Task: estimate the r²SCAN result for BaCu2AlS4 (I222).
Answer: shortest Cu–S bond length 2.19 Å, shortest Al–S bond length 2.26 Å and shortest Ba–S bond length 3.18 Å

Q: What does r2SCAN+rVV10 give for HfTeSe$_4$ (#12)?
A: The compression modulus is 32 GPa.